Simulation summary

According to r2SCAN, CsPt50 (space group I4/m) has an E_f of 0.1 eV atom⁻¹. At the r2SCAN level, Zn24Se6S17 (space group I-4m2) shows an E_f of -0.9 eV atom⁻¹.